First-principles data

## interstitial La in porous organosilicate glass (SiCOH) (methyl:Si ratio 2:3), charge state 0, averaged over the lowest-energy site in each cell
r²SCAN results
remark: this method missed its lab check; the glass is a bond-switching model
nearest-neighbor distance of La: 2.19 angstrom